Computed values

When SrSc7As4S4 (space group #65) is calculated with r2SCAN, the volume per atom is 20.2 A^3/atom.
We ran r2SCAN on the (010) surface of ThHfO4 (space group C2/c) (remark: about 0.9 eV less on a face of like energy) and found that its VBM depth below vacuum (semi-local functional) is 7.60 eV and its semi-local DFT electron affinity (EA) is 2.42 eV.
When Rh5IrSe8 (space group #10) is calculated with r2SCAN, the formation energy per atom is -0.46 eV atom⁻¹.
Experiment gives TaAl3 (DO22, I4/mmm) a cohesive energy of 4.79 eV per atom (derived from heat of formation). Experiment gives TaAl3 (I4/mmm) a density of 7.02 g/cm³ (298 K). We ran r2SCAN on TaAl3 (space group #221) and found that its mass density is 6.94 g/cm^3, its formation energy with respect to competing phases is 178 meV per atom, its E_coh is 4.87 eV atom⁻¹ and its DOS at the Fermi level is 0.52 per eV per atom.
When Mo6ZnGa5C3 (space group Cmc21) is calculated with r2SCAN, the volume per atom is 14.4 A^3/atom.
When CuV2O6 (space group #15) is calculated with r²SCAN+U, the elastic shear modulus is 31 GPa and the Young's modulus E is 76 GPa.
We ran r²SCAN+U on Ag6Mn5PoF36 (space group #1) (remark: the magnetic order is undecided) and found that its site magnetic moment (max.) is 2.50 μ_B, its saturation magnetic polarisation J_s is 0.20 T and its E(lowest non-FM order) − E(FM) is -4 meV per magnetic atom.
Experiment gives BaCuTeF (P4/nmm) a band gap of 2.3 eV (P4/nmm, 298 K, bulk). When BaCuTeF (space group #129) is calculated with QSGW, the QSGW direct band gap is 2.58 eV.
When Zr36Ni11SnN12 (space group #25) is calculated with r2SCAN, the net magnetic moment μ is 0.00 μB per atom.
In experiments on TlCl (Pm-3m), the band gap is 3.25 eV (CsCl structure, 4.2 K, indirect, X6+ to R6-). When CsCl-type TlCl is calculated with HSE06, the calculated band-gap energy is 2.73 eV.
When the (10-14) facet of CaPb3Ru4O14 (space group #166) is calculated with r2SCAN, the γ_surf is 1.08 J m⁻².
We ran r2SCAN on the (100) facet of FeSiAsP (space group #62) (no spin) and found that its γ_surf is 1.29 J m⁻².
We ran HSE06 on LiMgTiSbO6 (space group #146) and found that its calculated minimum direct energy gap is 4.73 eV.
When Fe4Ni5Al10 (space group #87) is calculated with r2SCAN, the elastic shear modulus is 100 GPa and the Young's modulus E is 242 GPa.
When Ca2Ni7Rh3 (space group #191) is calculated with r2SCAN (remark: the magnetic order is undecided), the site magnetic moment (max.) is 0.66 μ_B, the saturation magnetic polarisation J_s is 0.00 T, the magnitude of the spin polarization at the Fermi level is 0.00 % and the E(lowest non-FM order) − E(FM) is -2 meV per magnetic atom.
We ran r²SCAN+rVV10 on La2NdAlBr3 (space group #123) (remark: 4f moments left out) and found that its net magnetic moment μ is 0.00 μB per atom.
When Lu7BiO12 (space group #15) is calculated with r2SCAN, the net magnetic moment μ is 0.00 μB per atom.
When BiIn2O3F3 (space group #62) is calculated with r²SCAN+rVV10, the formation energy per atom is -2.19 eV atom⁻¹.
When Zr4W3Re5 (space group #166) is calculated with r2SCAN, the elastic shear modulus is 71 GPa and the Young's modulus E is 195 GPa.
We ran r2SCAN on ScTi3C3N (space group #129) and found that its compression modulus is 247 GPa.
We ran r²SCAN+rVV10 on Li2MgGeSe4 (space group #121) and found that its volume per atom is 23.7 A^3/atom.
We ran r²SCAN+rVV10 on the (102) surface of Sr5TaSbN4 (space group P4/nmm) (remark: perhaps lowered by a distortion) and found that its γ_surf is 0.59 J m⁻².
We ran r²SCAN+rVV10 on CsTh2I5 (space group #57) (remark: with spin-orbit coupling) and found that its formation energy with respect to competing phases is 62 meV per atom.
Experiment gives LiGaO2 (orthorhombic, point group mm2, Pna21) a density of 4.187 g/cm³ (single crystal). We ran r²SCAN+rVV10 on α-LiGaO2 and found that its mass density is 5.18 g/cm^3, its formation energy with respect to competing phases is 18 meV per atom and its E_coh is 4.82 eV atom⁻¹.